Q: What does HSE give for Ba4Au2AsP (P2/m, #10)?
A: The computed E_g^dir is 1.08 eV, the computed band gap with SOC is 0.94 eV and the computed lowest direct bandgap including spin-orbit interaction is 0.96 eV.

Task: estimate the r²SCAN result for Yb4Ni10Ga21 (C2/m, #12).
Answer: plasma frequency ω_p 3.42 eV, root mean square (RMS) electron velocity on the Fermi surface 3.91 ×10⁵ m/s, ρλ 17.4 ×10⁻¹⁶ Ω m², lowest Drude plasma frequency 1.71 eV, ω_p,max 5.31 eV and ρλ product along the best axis 7.52 ×10⁻¹⁶ Ω m²

Q: What does r2SCAN+rVV10 give for C11H12N2O9 (P-1)?
A: The V/N is 8.9 Å3/atom.

Task: estimate the r2SCAN+rVV10 result for the 121Sb Mössbauer spectrum of Pb6Sb2AsI3 (C2/m, #12).
Answer: Sb Mössbauer isomer shift with respect to InSb 0.15 mm/s, quadrupolar coupling constant at the Sb nucleus 3.26 mm/s, EFG V_zz (Sb) -7.45 ×10²¹ V/m² and EFG asymmetry (Sb) 0.01

Task: estimate the r2SCAN+rVV10 result for CuAuAl2Te4 (Pmn21).
Answer: computed electronic band gap 1.01 eV

Q: What does r²SCAN give for Rb2TeO3 (P-3)?
A: The computed electronic band gap is 3.93 eV.

Task: estimate the r²SCAN result for Mg6Pd2Cu (P-3m1, #164).
Answer: electronic density of states at the Fermi level N(E_F) 0.34 per eV per atom

Task: estimate the r²SCAN result for V6W5Cr (Immm, #71).
Answer: magnetization M 0.00 Bohr magnetons per atom

Q: What does r²SCAN give for V2GaN (P63/mmc, #194)?
A: The occupation n_3d per V atom is 3.7, the V 3d-band center vs. E_F (occupied states) is -2.58 eV, the occupation n_4s per Ga atom is 1.1, the Ga 4s-band center vs. E_F (occupied states) is -6.85 eV, the occupation n_4p per Ga atom is 2.3 and the Ga 4p-band center vs. E_F (occupied states) is -3.74 eV.

Task: estimate the r2SCAN+rVV10 result for KAgLa2Br8 (P2/m, #10).
Answer: average partial charge on potassium by Bader partitioning 0.84 e, average partial charge on silver by Bader partitioning 0.57 e, average partial charge on lanthanum by Bader partitioning 2.02 e and average partial charge on bromine by Bader partitioning -0.68 e

Task: estimate the r²SCAN result for NiCuAs2 (P-3m1, #164).
Answer: average atomic basin volume of nickel from Bader analysis 11.0 Å3, average atomic basin volume of copper from Bader analysis 12.0 Å3 and average atomic basin volume of arsenic from Bader analysis 18.6 Å3

Q: What does r²SCAN give for Zr3Zn3Ga2 (Cmcm, #63)?
A: The ρλ along the worst axis is 22.6 ×10⁻¹⁶ Ω m² and the spin polarization P of the electric current is 16 %.